{"compound": "amorphous SiO2 surface bearing 4.1 OH per square nanometre", "system": "etch step (*O)2Si(OH)2 + H2O(g) + H2O(g) → (*O)Si(OH)3 + *OH + H2O(g) (H2O breaking the Si-O back bond, with a second H2O as the proton's relay), at a site where one Si atom starts bonded to O at 1.60, O at 1.63, O at 1.64, O at 1.64 Å, 1.45 nm² cell", "method": "r2SCAN+rVV10", "remark": "one patch of a glass that a learned potential made; one site of one small amorphous model; the surface is metastable, as it has a lower form", "Bader charge of the reacting Si atom at the transition state [e]": 3.35}
{"compound": "YIr2Si2", "space_group": "I4/mmm, #139", "method": "r²SCAN", "remark": "not checked against measurements", "Fermi surface area summed over both spins [Å⁻²]": 18.1, "mean Fermi velocity [×10⁵ m/s]": 6.89, "density of states at the Fermi level [states/(eV atom)]": 0.380}
{"compound": "a-In–Ga–Zn–O with cation ratio In:Ga:Zn = 3:1:1", "system": "Ga atom (neighbours O at 1.93, 1.94, 1.98 and 1.98 Å; H at 1.74 Å; nearest metal In at 3.12 Å; 1.58 Å from the defect) at an O vacancy holding one H (charge +1; as H on metal; the missing O was bonded to 2 In and 1 Ga; nearest metals Ga at 1.6 Å, In at 2.2 Å, In at 2.6 Å, In at 3.2 Å and In at 3.6 Å)", "method": "LAK ΔSCF on r2SCAN geometries", "remark": "not checked against measurements; a learned potential made the glass; without the cell's charged background, about 0.2 eV higher per unit of positive charge", "core-level Ga 2p binding-energy shift (relative to its element's mean in the defect-free film) [eV]": 0.46}
{"compound": "model 2 of the SiO2/Si(001) interface", "system": "Si atom (bonded to 2 O at 1.61 to 1.63 Å and 2 Si at 2.32 to 2.35 Å; 2.3 Å from the defect's centre; 1.3 Å into the Si from the interface) at a regular Si-Si bond with added H (charge 0; spin moment 1 μB; 1.8 Å into the Si from the interface) in a stack", "method": "PBEsol ΔSCF on HSE06 geometries", "remark": "atoms' shifts narrowly missed their lab check; one small model of the interface; atoms move off their sites; the passivant doesn't stay bonded at the defect; the named bond stays whole, and another breaks; the frozen core made Si's shifts 12% too large in test molecules", "initial-state part of the Si 2p shift (relative to the same atom without the defect) [eV]": -0.17, "final-state (screening) part of the Si 2p shift (relative to the same atom without the defect) [eV]": 0.00}